First-principles data

At the r2SCAN+rVV10 level, the (10-10) surface of potassium arsenide (K3As) in P63/mmc, No. 194 shows a surface formation energy of 0.3 J/m². At the r2SCAN level, the (021) surface of Mn-Fe compound MnFe in Pmmn, No. 59 shows a surface formation energy of 2.2 J/m². According to r2SCAN, the (001) surface of NaBaTaReO6 in P42/mmc, No. 131 has a surface formation energy of 1.4 J/m². According to r2SCAN, the (100) surface of GeMoO4 in P2/c has a surface formation energy of 0.9 J/m². According to r2SCAN+rVV10, the (11-2) surface of Na4CdO3 in Cc (remark: may be polar) has a surface formation energy of 0.7 J/m². At the r2SCAN level, the (111) surface of Ca-Ni-Ga compound CaNi4Ga2 in P42/mnm, No. 136 (no spin) shows a surface formation energy of 1.6 J/m². According to r2SCAN, the (312) surface of La-Ni compound La5Ni2 in C2/c, No. 15 (no spin) has a surface formation energy of 0.8 J/m². According to PBEsol, the (10-10) surface of Sc2Co3Si in P63/mmc (no spin) has a surface formation energy of 2.4 J/m². At the r2SCAN level, the (001) surface of potassium cobalt telluride (KCo2Te2) in Cmcm, No. 63 (remark: may be polar) shows a surface formation energy of 0.6 J/m². At the r2SCAN level, the (111) surface of calcium yttrium manganese carbide (CaYMnC2) in Pnma, No. 62 shows a surface formation energy of 1.2 J/m². At the r2SCAN level, the (01-12) surface of NASICON-type LiTi2(PO4)3 (remark: may be polar) shows a surface formation energy of 0.9 J/m². According to r2SCAN+rVV10, the (102) surface of InSbSe in Pm, No. 6 (remark: may be polar) has a surface formation energy of 0.3 J/m².